Within HSE, a neutral vacant gallium site (Va(Ga)) (5-fold site) in SrNiGa3 (I4mm) (25-atom simulation cell) is found to have a density of states within about 0.4 eV of the Fermi level of 0.405 states/eV per atom. Within HSE03, Cu6Zn6In (C2/m) is found to have a density of states within about 0.4 eV of the Fermi level of 0.174 states/eV per atom. Within PBEsol+DMFT, CrGaF4 (C2/c) is found to have a largest lasting moment of a d shell in the paramagnet of 2.946 μB and a largest instantaneous moment of a d shell of 3.025 μB. Mg8SiSn3 (Pm-3m) was studied in r²SCAN, where its volume equals 24.6 Å³/atom. Within r2SCAN+D4, the (010) face of CdZn2Te3 (Imm2) (6.6 Å thick film) is found to have a theoretical smallest direct gap of 2.091 eV. Within HSE, a zinc substitutional on copper (Zn(Cu)) in PtAgCuAl3 (Pmm2) (substituted fraction x = 1/4) is found to have a density of states within about 0.4 eV of the Fermi level of 0.345 states/eV per atom. Mn2Pd3 (I4/mmm) was studied in HSE (remark: not the ground state), where its theoretical band gap equals 0.00 eV. Within HSEsol, the (110) face of Ni4Si (I4/m) (7.7 Å thick film) is found to have a density of states within about 0.2 eV of the Fermi level of 0.466 states/eV per atom. Within PBEsol+DMFT, FeIr2Ga4 (C2/m) is found to have a largest lasting moment of a d shell in the paramagnet of 1.612 μB, a largest instantaneous moment of a d shell of 2.197 μB and a mass enhancement of the quasiparticles of 2.530. Within rev-vdW-DF2, a cadmium substitutional on palladium (Cd(Pd)) in SrPdIn (Pnma) (substituted fraction x = 1/8) is found to have a density of states within about 0.4 eV of the Fermi level of 0.511 states/eV per atom. Mn3Fe3Co5Si5 (R3m) was studied in GGA-PBEsol, where its formation energy equals -0.49 eV/atom. Within r2SCAN+SOC, YRhInGa4 (P4/mmm) is found to have a density of states within about 0.4 eV of the Fermi level of 0.276 states/eV per atom. A neutral vacant barium site (Va(Ba)) (site 2 of 2) in Ba6PdAu2Ag (R3) (30-atom supercell, elemental reference states) was studied in vdW-DF2 (remark: doubtful: it includes the strain energy of another functional's geometry), where its formation energy equals 1.99 eV. Within HSE, a platinum substitutional on beryllium (Pt(Be)) in wurtzite-derived beryllium silicon nitride (substituted fraction x = 1/8) is found to have a theoretical widest gap near the Fermi level of 2.692 eV, a theoretical gap between filled and empty levels of 1.522 eV, a net spin moment of the cell of 2 μB and a largest spin moment on one atom of 0.950 μB. Ba4GaO (Pmn21) was studied in HSE, where its density of states within about 0.4 eV of the Fermi level equals 0.730 states/eV per atom. PdPt3Si8 (C2/m) was studied in GGA-PBEsol, where its volume equals 15.7 Å³/atom. Within r2SCAN+D3(BJ), a 2D sheet of InClBr2 (C2) (2-layer) is found to have a theoretical smallest direct gap of 3.647 eV. The (100) face of GaAl4PAs4 (Imm2) (8.0 Å thick film) was studied in r²SCAN, where its surface energy equals 0.85 J/m2. Within HSE, a tungsten substitutional on niobium (W(Nb)) (site 1 of 2) in HfZrNb2N4 (P3m1) (substituted fraction x = 1/8) is found to have a density of states within about 0.4 eV of the Fermi level of 0.188 states/eV per atom. Within HSE, a cobalt substitutional on iridium (Co(Ir)) in ZrIrRhIn (I-4m2) (substituted fraction x = 1/8) is found to have a substitution energy of 1.78 eV. CdHg4Se3STe (C2221) was studied in Stillinger-Weber (force field), where its bulk modulus equals 52 GPa. Neutral antisite germanium on the iridium sublattice (Ge(Ir)) in TiMnIrGe (F-43m) (32-atom supercell, elemental reference states) was studied in GGA-PBEsol, where its formation energy equals 2.94 eV. Within GGA-PBEsol, the (10-10) face of Sc2Hf3N4 (P-3m1) (8.3 Å thick film) is found to have a density of states within about 0.2 eV of the Fermi level of 0.567 states/eV per atom. Within HSE, a neutral vacant manganese site (Va(Mn)) in BaYMn4P4 (P4/mmm) (40-atom simulation cell) is found to have a density of states within about 0.4 eV of the Fermi level of 0.336 states/eV per atom, a spin polarisation near the Fermi level of -5.51 %, a net spin moment of the cell of 53.81 μB and a largest spin moment on one atom of 3.699 μB.